Simulation summary

formula; space group; case; theory; remark; result; experiment
Zn₄SnS₅; Imm2; lattice fixed to that of SnZn₄Se₅; HSE06; -; lowest optical phonon at the zone centre (negative if imaginary) -118.2 cm⁻¹; -
BaCaGa; P-1; -; PBEsol; -; volume 33.9 Å³ per atom; -
NaLuO2; P63/mmc; -1% uniaxial strain along [1-100]; r2SCAN; -; static permittivity 13.5; -
CdCa₂SO₆; R3̄; -; r2SCAN; -; volume 11.1 Å³ per atom; -
ordered LuW₀.₅Mo₀.₅; P4mm; -; r2SCAN+SOC; -; "density of states within about 0.2 eV of the Fermi level 0.769 states/eV per atom; mean Fermi velocity 3.647 10⁵ m/s"; -
ordered Sn₀.₅Ge₀.₅; P6̄m2; -; PBEsol; -; lowest optical phonon at the zone centre (negative if imaginary) 33.55 cm⁻¹; -
MoV₂TaP₄; Pmm2; -; LDA; -; energy of formation -0.90 eV per atom; -
PbGe₂; I4₁/amd; lattice fixed to that of SnGe₂; HSE06; -; density of states within about 0.2 eV of the Fermi level 0.073 states/eV per atom; -
ZrCu₄Te₄; I4̄2m; -; HSE06; -; calculated band gap 2.01 eV; -
YLa₃O; Pm3̄m; pressure: 1.5 GPa; r2SCAN+SOC; -; density of states within about 0.2 eV of the Fermi level 0.771 states/eV per atom; -
ZrHf₂Sc₉; Immm; [010] axis strained uniaxially by -0.75%; r2SCAN; -; "density of states within about 0.4 eV of the Fermi level 1.496 states/eV per atom; energy relative to the unstrained cell 0.060 meV/atom; uniaxial stress, positive in tension -0.290 GPa"; -
Zr2TiS3H3Cl3; Cm; -; rev-vdW-DF2; -; calculated band gap 1.49 eV; -
ZnTiN₂ (zinc titanium nitride); I4̄2d; -; TASK; -; hole mass (harmonic mean over directions) 0.904 m_e; -
6H-cadmium diiodide; P3m1; -; rVV10; -; lowest optical phonon at the zone centre (negative if imaginary) 15.35 cm⁻¹; -
PdHf₄; I4/mmm; -; r2SCAN; -; "density 13.19 g/cm³; mean distance to the nearest neighbour 2.959 Å; lattice constant a 3.214 Å; lattice constant c 19.99 Å; mean distance from the Hf site to its 14 nearest neighbours 3.249 Å"; -
SnCs₂Sb₂; Ibam; -; rev-vdW-DF2; -; volume 46.8 Å³ per atom; -
TeSe₂; P4₁2₁2; -; r2SCAN; -; lowest optical phonon at the zone centre (negative if imaginary) 27.47 cm⁻¹; -
ZnTe; R-3m; -; PBEsol on HSE06 bands + spin-orbit coupling; -; "electron mobility at 300 K (mean over directions) 338.9 cm²/(V s); electron mobility at 300 K (in the basal plane) 506.4 cm²/(V s); electron mobility at 300 K (along c) 4.081 cm²/(V s); hole mobility at 300 K (mean over directions) 129.7 cm²/(V s); hole mobility at 300 K (in the basal plane) 85.66 cm²/(V s); hole mobility at 300 K (along c) 217.8 cm²/(V s)"; "ZnTe (F-43m): hole mobility = 100 cm²/(V s) (298 K), hole mobility = 0.01 m²/(V s) (300 K, p-type); ZnTe (phase not stated): electron mobility = 340 cm²/(V s) (298 K, measured on illuminated samples); ZnTe (zinc blende, F-43m): hole mobility = 100 cm²/(V s) (approximate)"
ordered BiSbS₀.₅Se₀.₅Te₂; Cm; [001] axis strained uniaxially by +1%; rVV10; -; "energy relative to the unstrained cell 0.470 meV/atom; uniaxial stress, positive in tension 0.474 GPa"; -
InPtZr; P6̄2m; -; WC; -; density of states within about 0.2 eV of the Fermi level 0.310 states/eV per atom; -
ZnGa2SiN4; I-42m; -; SCAN+rVV10; -; calculated smallest direct gap 2.957 eV; -
Ta4Nb3; P6/mmm; -; LDA+SOC; -; density of states within about 0.4 eV of the Fermi level 1.042 states/eV per atom; -
paramontroseite VO2; Pnma; +2.4% biaxial strain in the (010) plane; r2SCAN; without LO-TO splitting; top optical phonon 592 cm⁻¹; unstrained VO2 (low-temperature phase, P21/c): highest zone-centre phonon = 710 cm⁻¹ (infrared-active, E perpendicular to a_m, infrared spectroscopy)
MoW3O8; Pm-3m; -; PBEsol; -; energy of formation -1.63 eV per atom; -
InGaAl2P3Sb; Cm; -; HSE06; -; energy of formation -0.46 eV per atom; -
IrSiTe; P2₁/c; -; r2SCAN+rVV10; -; volume 19.3 Å³ per atom; -
GaSi2HS; P3m1; -; TASK; -; calculated band gap 2.08 eV; -
Fe₄TiSc; F4̄3m; -; r2SCAN+rVV10; doubtful; net moment 1.13 μB per atom; -
1T-tantalum disulphide; -; biaxial ε∥ = +1.2%, (0001) plane; LDA (VWN)+SOC; -; "density of states within about 0.2 eV of the Fermi level 0.585 states/eV per atom; mean Fermi velocity 4.686 10⁵ m/s"; -
ordered Mg₁.₅Zn₀.₅Ag; P4/mmm; -; r2SCAN; -; volume 17.8 Å³ per atom; -
Ca₃AlGa₂Si₂TaO₁₄; C2; -; HSE06; -; energy of formation -2.89 eV per atom; -
ScY₃S₄; Pm3̄m; -; PET-OMAD-S (machine-learned potential); -; "transverse speed of sound in a polycrystal 3.058 km/s; elastic Debye temperature 377.6 K"; -